Q: What does GGA-PBEsol give for AgHg2InSe2S2 [Fmm2]?
A: The ΔH_f is -0.3 eV per atom.

Q: What does PET-MAD-S 1.6 (machine-learned potential) give for indium gallium aluminum phosphide (In2Ga2AlP5) [R3m]?
A: The wavenumber of the lowest-lying optical phonon at the Brillouin zone centre (negative if imaginary) is 42.69 1/cm.

Q: What does r²SCAN give for Hf3SnO8 [C2/m]?
A: The volume is 12 Å^3/atom.

Task: estimate the HSE result for the Rh-Cu-Al compound RhCu2Al4 [Cmmm].
Answer: electronic density of states near the Fermi level (within about 0.2 eV) 0.187 states/eV per atom

Task: estimate the DFT-LDA result for the Sc-Cu-Ga compound ScCu2Ga3 [P6/mmm].
Answer: calculated energy band gap 0.0 eV

Task: estimate the GGA-PBEsol result for AgGa2SbSe2 [I-4m2].
Answer: wavenumber of the lowest-lying optical phonon at the Brillouin zone centre (negative if imaginary) 34.32 1/cm, average lattice thermal conductivity at 300 K 2.264 W/(m·K), κ_L perpendicular to c at 300 K 2.774 W/(m·K) and mean κ_lat of the monoisotopic crystal at T = 300 K 2.281 W/(m·K)

Task: estimate the PBE0 result for Ca4OS3 [Pmn2_1].
Answer: calculated direct band gap 4.582 eV

Task: estimate the GGA-PBEsol result for the Sc-Pt-Ga compound ScPtGa [P-62m].
Answer: ΔH_f -1.1 eV per atom